First-principles data

According to r²SCAN, Y3Ru2Zn4 (C2/m) has a calculated bandgap of 0.00 eV.
At the HSE06 level, AcCsO2 (#194) shows a calculated lowest direct bandgap of 4.18 eV, a calculated SOC-corrected band gap of 3.93 eV and a calculated minimum direct band gap with spin-orbit coupling of 3.93 eV.
At the r²SCAN level, EuPPd (#194) shows an imaginary part of the interband dielectric function at 3 eV of 5.1 and an imaginary part of the interband dielectric function at 5 eV of 6.6.
According to r²SCAN+rVV10, AgPS4 (#2) has a C44 of 16.7 GPa, a C55 of 11.9 GPa, a C66 of 11.5 GPa, a C14 of 7.7 GPa, a C15 of -7.1 GPa and a C16 of -5.9 GPa.
At the r²SCAN level, Na3NiMn3S8 (R-3m) shows a magnetic moment at the Ni site of -0.78 μB.
At the r²SCAN level, RhPd6Au (P4/mmm) shows a G of 62.0 GPa, an elastic modulus (E) of 167 GPa, a Poisson's ratio ν of 0.35, a mass density of 12.8 g/cm^3, a bulk modulus of elasticity of 185 GPa and an elastic anisotropy index Aᵁ of 0.58.
According to r²SCAN, Bi2Cu2O2TeS (P4mm) has an electron effective mass m* of 0.39 mₑ.
According to r²SCAN, Ni5Sb3Sr (#63) has an imaginary part of the interband dielectric function at 0.5 eV of 66, an imaginary part of the interband dielectric function at 0.75 eV of 48, an imaginary part of the interband dielectric function at 1 eV of 36, an imaginary part of the interband dielectric function at 1.25 eV of 26, an imaginary part of the interband dielectric function at 1.5 eV of 20 and an imaginary part of the interband dielectric function at 2 eV of 14.
At the r²SCAN level, CaO7P2Pd (#74) shows a mean Bader atomic volume of calcium of 12.5 Å3, a mean Bader atomic volume of palladium of 15.6 Å3, a mean Bader atomic volume of phosphorus of 2.8 Å3 and a mean Bader atomic volume of oxygen of 14.9 Å3.
According to r²SCAN, Ca2NiIr3Ge4 (P-4m2) has a resistivity × MFP, worst axis of 33.6 ×10⁻¹⁶ Ω m² and a degree of spin polarization of the current of 9 %.
At the GW (G0W0 from r²SCAN) level, Bi6CaO20V4 (#2) shows a calculated bandgap of 4.48 eV.
According to r²SCAN, Au3PtY2 (#25) has a formation enthalpy of -0.87 eV atom⁻¹.